Simulation summary

[DFT (r2SCAN)] PrCuSb2 (space group P4/nmm): minimum Cu–Sb interatomic distance = 2.65 Å, distance between nearest antimony atoms = 3.07 Å, minimum Pr–Sb interatomic distance = 3.26 Å